First-principles data

In3AlAs4 (P-43m), Ca at the Al position (Ca_Al), alloy with an ordered atomic arrangement by r²SCAN+rVV10 (remark: this charge state isn't settled) => shortest Ca–As bond length, q = 0 2.80 Å, off-centre displacement of the Ca atom at charge 0 0.45 Å